Simulation summary

[MS2] potassium hexahydridosilicate in Fm-3m: theoretical lowest direct bandgap = 3.003 eV
[optB88-vdW] Sc2PbSnO6 in R3, biaxially strained by +3% in the (0001) plane, cell otherwise fixed: theoretical lowest direct bandgap = 2.164 eV
[HSE06] AgNa2YCl6 in R3: theoretical lowest direct bandgap = 5.434 eV
[HISS] SbSO in I4/mmm, under uniaxial strain of -1% in the [110] direction (remark: doubtful): theoretical lowest direct bandgap = 1.640 eV
[HSE06] Ga2PbTe4 in C2/m (remark: doubtful): theoretical lowest direct bandgap = 0.510 eV
[AM05] CaZnBr2 in R-3m, on the lattice of CaHgBr2: theoretical lowest direct bandgap = 2.689 eV
[TASK] wolframite indium orthoniobate, +3% shear deformation between [100] and [010]: theoretical lowest direct bandgap = 4.477 eV
[HSE06] LiZn2GaO4 in I-42m: theoretical lowest direct bandgap = 3.559 eV
[GW (G0W0@LDA)] cubic strontium dichloride, biaxially strained by +2.4% in the (111) plane, cell otherwise fixed: theoretical lowest direct bandgap = 7.762 eV; vs measured: unstrained SrCl2 (Fm-3m): band gap 7.5 eV
[HSE06] LiCuSe in F-43m: theoretical lowest direct bandgap = 1.720 eV
[DD-r2SCANH] AgYO2 in P63/mmc: theoretical lowest direct bandgap = 3.893 eV
[TASK] Sr3Bi2Se6 in R-3m: theoretical lowest direct bandgap = 1.544 eV
[SCAN+rVV10] TaIrGe in F-43m, -1% biaxial strain in the (110) plane: theoretical lowest direct bandgap = 1.795 eV
[SCAN+rVV10] Y2CN2O2 in P-3m1, +6.75% shear deformation between [11-20] and [1-100]: theoretical lowest direct bandgap = 4.126 eV
[GW (G0W0@HSE06)] Al2BP3 in P3m1, under uniaxial strain of +2% in the [0001] direction: theoretical lowest direct bandgap = 2.506 eV
[HSE06] chalcopyrite copper aluminum selenide: theoretical lowest direct bandgap = 2.277 eV; vs measured: band gap 2.67 eV (chalcopyrite)
[HSE06] GaInS2 in R3m: theoretical lowest direct bandgap = 1.779 eV
[HSE06] zinc-blende gallium monoarsenide, biaxially strained by +2% in the (110) plane, cell otherwise fixed: theoretical lowest direct bandgap = 0.958 eV; vs measured: unstrained GaAs (sphalerite, F-43m): band gap 1.43 eV (at Γ)
[HSE06] Rb2GeClBr3 in Immm: theoretical lowest direct bandgap = 1.835 eV
[HSE06] Cs3KAu2AsP in Pm: theoretical lowest direct bandgap = 1.495 eV
[HSE06] Rb2CsKAg4S4 in C2/m, (100) biaxial strain, ε = +1%: theoretical lowest direct bandgap = 1.348 eV, energy relative to the unstrained structure = 1.699 meV per atom, avg. in-plane stress (+ = tension) = 0.966 GPa
[HSE06] Mg5ZnTe6 in P-31m, -1% uniaxial strain along [0001]: theoretical lowest direct bandgap = 0.447 eV, energy relative to the unstrained structure = 0.698 meV per atom, uniaxial stress (tension positive) = -0.867 GPa
[HSE06] Cd2Sn2As2BiSb in C2 (remark: doubtful: the gap is so narrow that the bands may be crossed or inverted): theoretical lowest direct bandgap = 0.125 eV
[HSE06] BaLa2ZnS5 in I4/mcm: theoretical lowest direct bandgap = 2.330 eV